DFT results

## monoclinic Cd5SSe2Te2 (space group C2/m)
OFR2 results
remark: doubtful: it includes the strain energy of another functional's geometry
energy of mixing ΔE_mix (reference states: Cd5SSe4 and Cd5STe4, both in space group I4/m): 13.35 meV atom⁻¹

## monoclinic Cd5SSeTe3 (space group Cm)
DFT (PBEsol) results
remark: doubtful: the cell and its end members may not have kept one structure
energy of mixing ΔE_mix (reference states: Cd5SSe4 and Cd5STe4, both in space group I4/m): 9.095 meV atom⁻¹